DFT results

| crystal | symmetry | case | theory | remark | result |
|---|---|---|---|---|---|
| AlCl3 on Ge(100)-(2×1) with each dimer atom capped by a single H | - | adsorbed as the whole molecule, 0.78 per square nanometre | rev-vdW-DF2//r2SCAN+rVV10 | not checked against measurements; counts from the monomer, though the vapour can be largely dimers | energy of adsorption, negative when adsorption is favorable -0.79 eV |
| gas-phase proton-transfer reaction SiH(CH3)3 + HCl → SiCl(CH3)3 + H2 | - | - | CCSD(T)//ωB97X-D3(BJ) | the same calculation in ωB97M-V missed its lab check on activation energies | H(TS) − H(separated reactants) at 298 K on the singlet (S = 0) surface 135.3 kJ/mol |
| gas-phase reaction AlHCl2 → AlCl + HCl | - | - | ωB97M(2)//PBE0-D3(BJ) | the same calculation in ωB97M-V missed its lab check | molar enthalpy of reaction at 298 K 206.2 kJ/mol |
| clean AlN(10-10) with adsorbed H2 | - | coverage 1.08 per nm², reacted: split into H (on N) and H (on Al), 1 H-H bond opened | r2SCAN+rVV10 | not checked against measurements; other products may be lower | adsorption energy of the reacted state relative to the gas-phase molecule (negative if exothermic) -1.37 eV |
| aqueous Si(OH)3-OSi(OH)3 + HF2⁻ reaction (Si–O cleavage, SiO2 cluster model) | - | no further explicit waters, etchant at 1 mol/L, associative path | LC-ωPBE-D3(BJ)/SMD//B3LYP-D4 | this method missed its lab check; the change with temperature is unreliable; with so few waters the separated reactants lie too high, so the etchant seems too reactive | common logarithm of the transition-state theory (TST) rate per bond per second in 1 molar etchant at 80 °C 6.1 |
| otherwise H-covered Si(001)-2×1 | - | reaction Cl* + H* → HCl(g) (recombinative desorption) at the two atoms of one dimer (Si-Cl and C-H), 2.36 nm² cell | r2SCAN+rVV10 | - | ZPVE correction to the activation barrier -0.19 eV; change in the reaction energy on including ZPE, with the products fully separated -0.15 eV |
| polar orthorhombic (space group No. 29) Hf0.5Zr0.5O2 with Ca on 3.12% of cation sites, compensating V_O on 1.56% and uncompensated V_O on 3.12% of O sites | - | 0 GPa, Zr16Hf15CaO61 quasirandom supercell, single configuration, single domain, 1-axis on the long axis, 3-axis on the polarization vector as defined from cubic fluorite | HSE06 hybrid DFT | not checked against measurements | piezoelectric coefficient d33 -1.1 pm/V; piezoelectric coefficient d31 -2.7 pm/V; piezoelectric coefficient d32 -1.9 pm/V; piezoelectric coefficient d15 -1.1 pm/V; piezoelectric coefficient d24 7.6 pm/V; thin-film piezoelectric coefficient d33,f along c, substrate-clamped -2.52 pm/V |
| alpha-GeTe | No. 160 | K_Ge defect | r2SCAN+rVV10 with HSE06 band edges | this method missed its lab check | highest thermodynamically stable charge state 0.00 e; minimum stable charge q_min -1 e |